Simulation summary

| formula | space group | case | functional | remark | result | lab value |
|---|---|---|---|---|---|---|
| Ru₂GeSi | P2₁, monoclinic | - | PET-OMAD-S (machine-learned potential) | - | lowest zone-center optical phonon frequency (negative if imaginary) 124.2 cm⁻¹ | - |
| CuAl₇ | C2/m, monoclinic | neutral Al vacancy (site 4 of 4), supercell of 24 atoms | r²SCAN | - | average outward relaxation of the first-neighbor shell around the defect -0.033 Å; max. displacement of host atoms 0.240 Å | - |
| α-moly disilicide(001) | - | 7.8 Å slab | GGA-PBEsol | - | computed bandgap energy 0.00 eV | - |
| RbLuOS(11-20) | R3m, rhombohedral | 7.4 Å slab | PBE+D3(BJ) | - | computed minimum direct band gap 2.458 eV | - |
| P2S3 | P-1 | sheet, 1 layer | PBE+D3(BJ) | - | cleavage energy E_cl 0.29 J/m² | - |
| CsTiCl₃ (cesium trichlorotitanate(III)) | Pm-3m, cubic | - | SevenNet-l3i5 (machine-learned potential) | not the ground state | atomic volume 26.3 Å^3/atom | - |
| AuAlC₂N₄ | C2/m, monoclinic | - | GGA-PBE | - | minimum interatomic distance 1.185 Å | - |
| β-carborundum | - | - | r²SCAN | - | θ_D from elastic constants 1196 K | Debye temperature 1200 K (3C) |